According to HSE06 (relaxed in HSE06), one extra H2O molecule (intact or dissociated into two OH groups) in low-density a-InGaZnO₄ (5.24 g/cm³) (at a site beside a void where it rests at charge 0 as two hydroxyls, with O bonded to Zn at 2.10 Å, Zn at 2.25 Å, In at 2.26 Å, and O bonded to Ga at 1.93 Å, Zn at 1.95 Å) (remark: a learned potential made the glass; not checked against measurements, and a related check on crystals missed; one site in one model) has an energy change on splitting the molecule into two hydroxyl groups of -0.03 eV.
At the DD-PBE0 level, one added water molecule (whole or as two hydroxyls) in amorphous In-Zn oxide (In:Zn = 2:1) (at a site beside a void where it rests at charge 0 as two hydroxyls, with O bonded to Zn at 1.94 Å, In at 2.18 Å, Zn at 2.23 Å, and O bonded to Zn at 2.20 Å, In at 2.20 Å, In at 2.21 Å) (remark: a learned potential made the glass; not checked against measurements, and a related check on crystals missed; one site in one model) shows an energy change on splitting the molecule into two hydroxyl groups of -0.44 eV.